First-principles data

Within AM05, a (11-20)-oriented surface of rhombohedral MgCd3S2Se2 [R3m, rhombohedral] (d_slab = 8.4 Å) (remark: doubtful: it includes the strain energy of another functional's geometry) is found to have a surface energy of 0.39 J/m².
monoclinic Ga4Al3In3P4Sb6 [Cm, monoclinic] was studied in PET-OMat-S (machine-learned potential), where its shear modulus (Hill average) equals 27.03 GPa, its Young's modulus (Hill average) equals 68.87 GPa, its highest zone-centre vibration of the computed cell equals 348.9 cm⁻¹, its energy of mixing from Ga2Al3P2Sb3 and Ga2In3P2Sb3 in the R3m structure equals -0.066 meV/atom, its Poisson's ratio (Hill average) equals 0.274 and its Vickers hardness (empirical estimate) equals 4.082 GPa.
monoclinic SnGe3O8 [P2/m, monoclinic] was studied in HISS, where its calculated widest gap near the Fermi level equals 4.899 eV and its calculated gap between filled and empty levels equals 4.899 eV.
Within HSE06+D3(BJ), a sheet of TiVPtSe6 [Cm] (2 layers) (remark: doubtful: the run may have ended in a false, metastable or unconverged electronic or spin state) is found to have a density of states within about 0.2 eV of the Fermi level of 0.116 states/eV per atom, a spin polarisation near the Fermi level of 47.98 % and a largest spin moment on one atom of 1.621 μB.
Within r2SCAN+rVV10, Rh2NiGe [Fm-3m] is found to have a density of states within about 0.4 eV of the Fermi level of 0.876 states/eV per atom, a spin polarisation near the Fermi level of -65.68 % and a largest spin moment on one atom of 0.824 μB.
Rh2ZnSn4 [R-3m] was studied in AM05, where its density of states within about 0.4 eV of the Fermi level equals 0.446 states/eV per atom.
Cs4HBr3 [Cmmm] was studied in SOGGA, where its calculated widest gap near the Fermi level equals 3.007 eV and its calculated gap between filled and empty levels equals 3.007 eV.
A neutral missing S atom in cubic ZrAg3S4 [P-43m, cubic] (supercell size: 32 atoms) was studied in DFT-r2SCAN, where its mean outward shift of the defect site's first shell of neighbours equals 0.425 Å and its largest shift of a host atom equals 0.637 Å.
Within PBEsol+D3(BJ), tetragonal In2GaP2Sb [I-4m2, tetragonal] (remark: doubtful: it includes the strain energy of another functional's geometry) is found to have a formation energy of -0.07 eV per atom.
Within TM, the (110) surface of BaMg3 [Fm-3m] (22.0 Å film) is found to have a work function of 2.60 eV.
vacancy-ordered double perovskite Rb2PdI6 was studied in TM, where its calculated gap between filled and empty levels equals 0.037 eV.
A neutral missing Cu atom in monoclinic NaCu2H2Se2O10 [C2/m, monoclinic] (vs. pure elements, 34 atoms/cell) was studied in SevenNet-0+D3(BJ) (machine-learned potential), where its formation energy equals 3.93 eV.
Substitutional Nb on the vanadium site in monoclinic V2CdCl6 [C2/m, monoclinic] (substituted fraction x = 1/6) was studied in rVV10 (remark: not the ground state; doubtful: the cells may be in different spin or electronic states, so their differences needn't come from the stated change), where its net spin moment of the cell equals 12 μB.
Fe substituting for Te (6-fold site) in Te4O9 [R-3] (1 in 8) was studied in DFT-HSE06 (remark: doubtful: the moment doesn't fit the electron count, so bands are partly filled on this k-mesh), where its calculated widest gap near the Fermi level equals 1.339 eV, its calculated gap between filled and empty levels equals 0.000 eV, its net spin moment of the cell equals 3 μB and its largest spin moment on one atom equals 3.051 μB.
A (100)-oriented surface of tetragonal BaPd2GaSb [P4/nmm, tetragonal] (d_slab = 9.3 Å) was studied in PET-OMAD-S (machine-learned potential), where its surface energy equals 0.71 J/m².
A neutral missing Al atom (site 2 of 2) in orthorhombic PdAl3 [Pnma, orthorhombic] (supercell size: 32 atoms, chemical potential limit: Pd-rich) was studied in DFT-PBEsol (remark: doubtful), where its formation energy equals 0.76 eV.